Calculated properties

[r2SCAN+rVV10] RuTlI3(101) (Pnma, no. 62): γ_surf = 0.28 J/m²
[r2SCAN] Ca2Sr2BaGe2N6(11-1) (C2/m, no. 12): γ_surf = 1.00 J/m²
[r2SCAN] alpha-quartz SiO2(01-11) (P3_221, no. 154): γ_surf = 1.26 J/m² [measured: SiO2 (quartz, P3121): mean surface energy = 0.78 J/m² (powder)]
[PBEsol] Ta7Ca6N14(2-1-13) (R-3, no. 148): γ_surf = 1.29 J/m²
[r2SCAN] Ir2SrO6(001) (C2/m, no. 12): γ_surf = 0.84 J/m²
[r2SCAN] CuLa3As2Te2(311) (Fdd2, no. 43): γ_surf = 0.79 J/m²
[r2SCAN+rVV10] In6Cs3Sb2As4(001) (Immm, no. 71): γ_surf = 0.30 J/m²
[r2SCAN] AlP(010) (Iba2, no. 45): γ_surf = 0.80 J/m²